With r²SCAN, we obtain for Ba4YIr3O12 in C2/m an asymptotic Curie temperature of -3.9 K. With r²SCAN+U, we obtain for Tl3CrF6 in P21/c an asymptotic Curie temperature of 0.21 K.